Simulation summary

## BiNi₄Sr₂Sb₃ (P-4m2, no. 115), 121Sb Mössbauer spectroscopy
DFT (r2SCAN) results
mean IS (vs. InSb): 1.31 mm/s

## Ca11Zn6Sb12 (C2/m), 121Sb Mössbauer spectrum
r²SCAN+rVV10 results
mean IS (vs. InSb): 1.11 mm/s